* ScNi2Pt2Au in Imm2: r2SCAN longest Sc bond length in the first coordination shell 3.137 Å